Computed values

SevenNet-0 (machine-learned potential) run on anatase HfO₂ finished: relative energy vs. the P21/c polymorph = 8.18 meV/atom